[r2SCAN+rVV10] AgBi₃Pd₄Sr₂ (P-4m2, #115): Pd 4d PDOS per atom integrated over occupied states = 9.5, Pd 4d-band center vs. EF (occupied states) = -2.94 eV, Ag 4d PDOS per atom integrated over occupied states = 9.9, Ag 4d-band center vs. EF (occupied states) = -4.59 eV, Bi 6s PDOS per atom integrated over occupied states = 1.7, Bi 6s-band center vs. EF (occupied states) = -11.39 eV
[r2SCAN meta-GGA] PSc₃ (Pnma, #62): C44 = 39.8 GPa, C55 = 65.1 GPa, C66 = 78.7 GPa
[r2SCAN meta-GGA] Al₅CuZr₂ (Pbam, #55): Drude plasma frequency = 4.82 eV, rms electron group velocity at EF = 7.80 ×10⁵ m/s, λ × ρ0 = 17.2 ×10⁻¹⁶ Ω m², smallest principal plasma frequency = 4.78 eV, ωp,max = 4.86 eV, ρλ product along the best axis = 15.9 ×10⁻¹⁶ Ω m²
[r2SCAN+U] MnO₆TaZn₂ (P1, #1): principal component of the electric field gradient at the manganese site = -2.35 ×10²¹ V/m², asymmetry parameter of the electric field gradient at Mn = 0.27, size of the Mn NMR quadrupolar coupling CQ = 18.7 MHz, maximum manganese nuclear quadrupole resonance (NQR) frequency = 5.54 MHz, principal component of the electric field gradient at the tantalum site = -15.7 ×10²¹ V/m², asymmetry parameter of the electric field gradient at Ta = 0.21
[r2SCAN meta-GGA] Sc2RhPd (P4/mmm): Sc 3d PDOS at EF (states/eV/Sc atom) = 0.47, Rh 4d PDOS at EF (states/eV/Rh atom) = 0.40, Pd 4d PDOS at EF (states/eV/Pd atom) = 0.18
[r2SCAN meta-GGA] Na2MgCdCl6 (R3): ΔE_hull = 25 meV atom⁻¹, energy of cohesion = 3.15 eV per atom, theoretical density = 2.81 g/cc
[GW (G0W0 from r2SCAN)] Ba3Si6O12N2 (P-3): calculated band gap = 7.57 eV; vs experiment: optical gap 5.25 eV (powder, Tauc plot with exponent 1/2, diffuse reflectance)
[r2SCAN+rVV10 shifted to the HSE06 gap] NbRbS₃ (Cmc2₁, #36): n∞ = 2.59, optical permittivity ε_opt = 6.71, refractive index at a wavelength of 589 nm = 3.16, Δn (long-wavelength limit) = 0.309, refractive-index anisotropy at 589 nm = 0.682, threshold energy for direct absorption of 1 per micrometer = 1.83 eV
[r2SCAN+rVV10] C₂₄H₃₆F₃NO₂ (P1, #1): principal component of the electric field gradient at the nitrogen site = -11.8 ×10²¹ V/m², asymmetry parameter of the electric field gradient at N = 0.05, size of the N NMR quadrupolar coupling CQ = 5.85 MHz, maximum nitrogen nuclear quadrupole resonance (NQR) frequency = 4.46 MHz
[r2SCAN meta-GGA] Nb₂PtS₅ (C2/m, #12): imaginary part of the interband dielectric function at 3 eV = 9.8, imaginary part of the interband dielectric function at 5 eV = 10
[r2SCAN shifted to the HSE06 gap] O₁₂TiTl₂W₃ (C2, #5): threshold energy for direct absorption of 1 per micrometer = 4.30 eV, calculated optical absorption onset relative to Eg = 0.07 eV, threshold energy for direct absorption of 10 per micrometer = 4.52 eV, direct contribution to the absorption coefficient at 589 nm = 0.00 per μm, theoretical maximum power conversion efficiency of a 0.5 μm thick solar cell from direct absorption = 0.0 %
[r2SCAN+rVV10] Cl₅Cs₂FOs (I4mm, #107): average Bader volume of Cs = 35.8 Å^3, average Bader volume of Os = 13.3 Å^3, average Bader volume of Cl = 29.5 Å^3, average Bader volume of F = 17.9 Å^3